With rev-vdW-DF2, we obtain for the surface reaction CH₃CH₂OH_ads → CH₂CH₂OH_ads + H_ads on Ru(0001) with 11.8 × 10¹⁴ cm⁻² of preadsorbed F (1.02 nm² cell) (remark: this method missed its lab check on clean surfaces' barriers; the barrier may be too high, as the path starts above the reactants' lowest state) a forward activation barrier from the adsorbed reactant of 1.66 eV, an Ea,rev (from separately adsorbed products) of 0.21 eV and an ETS(covered) − ETS(clean), both relative to the gas phase of 0.35 eV.

With HSE, we obtain for N on Si's site near the interface of pseudomorphic Si0.75Ge0.25 on Si(001) (3.1 Å into the Si0.75Ge0.25 from interface 1, at a site bonded to 4 Si) (remark: one site in one model) a total spin magnetic moment (q = 0) of 1 μB, a nearest-neighbour distance of the N atom (N–Si), q = 0 of 1.828 Å, an IAO-based partial atomic charge on N at total charge 0 of -0.96 e and a Hirshfeld spin population of the most spin-polarized atom, Si, charge state 0 of 0.48 μB.

Calculations on the reaction Co(iPr-amd)2* → Co(iPr-amd)* + iPr-amd* on Si-terminated CoSi2(111) precovered with 6.1 Co per nm² (1.49 nm² cell, iPr-amd: N,N'-diisopropylacetamidinate) with rev-vdW-DF2 (remark: this method missed its lab check on clean surfaces' barriers; the clean surface was searched harder than the layer; DFT didn't follow the whole path; it binds differently on the clean surface) yield an ETS(covered) − ETS(clean), both relative to the gas phase of -1.21 eV.

With G0W0@ωB97X-D3(BJ)//ωB97X-D3(BJ), we obtain for gaseous AlH2(hmds) (name: (bis(trimethylsilyl)amido)dihydridoaluminium) an electron binding energy of occupied level 1, numbered downward from the highest with degenerate levels taken together of 9.3 eV.